Simulation summary

Compound; Space group; Functional; Result
CaSnTeSe; P4/nmm; r2SCAN+rVV10; "density ρ 5.18 g/cm3; cohesive energy per atom 3.95 eV atom⁻¹"
ordered Sr0.5Ca0.5Ga2; P6/mmm; r2SCAN; "density ρ 4.64 g/cm3; E_compound − E_competing phases 13 meV/atom; cohesive energy per atom 3.13 eV atom⁻¹; D(E_F) 0.42 per eV per atom"
DyMg2Rh3; P-3m1; PBEsol; "density ρ 8.94 g/cm3; D(E_F) 0.47 per eV per atom"
ReOs3B4; P-6m2; r2SCAN; "density ρ 16.01 g/cm3; E_compound − E_competing phases 33 meV/atom; cohesive energy per atom 7.29 eV atom⁻¹; D(E_F) 0.33 per eV per atom"